Simulation summary

We ran HSE06-D3(BJ)//r2SCAN+rVV10 on the etch step *Al + *OH + HF(g) + H2O(g) → *Al-F + H2O(g) + H2O(g) (HF turning OH into H2O, with H2O as the proton's relay) on AlN(0001) surface with three quarters of its outermost Al atoms capped by OH and the remainder by H2O (1.00 nm² cell) (remark: one edge is a state of the slab's back; other bonds change too; the polar slab has an unscreened field; the surface is metastable, as it has a lower form) and found that its computed thin-slab band gap including surface states after the reaction step and removal of any gaseous product is 4.02 eV, its slab HOMO energy vs. vacuum after reaction, with any gas-phase product removed is -7.71 eV and its lowest unoccupied eigenvalue of the reacted slab, referenced to the vacuum level, with no gas-phase products present is -3.69 eV.
We ran HSE06 on r2SCAN geometries on a Ga atom (bonded to 4 O at 1.82 to 1.85 Å) in amorphous In-Ga oxide (In:Ga = 1:2) (defect-free, quenched sample 2) (remark: such values missed their lab check; a learned potential made the glass) and found that its ⁷¹Ga C_Q is -12.0 MHz.